Within r2SCAN, O<sub>6</sub>Pu<sub>2</sub>Th in P-3m1 is found to have a NN Pu–O separation of 2.35 Å and a NN Th–O separation of 2.38 Å. As measured, Ag2SO4 (Fddd) has a refractive index of 1.758. orthorhombic Ag2SO4 in Fddd was studied in r²SCAN shifted to the HSE06 gap, where its refractive index extrapolated to infinite wavelength equals 1.80, its electronic dielectric constant equals 3.23, its index of refraction at 589 nm equals 1.82, its zero-frequency electronic birefringence Δn(0) equals 0.031, its Δn at 589 nm equals 0.035 and its V-number equals 43.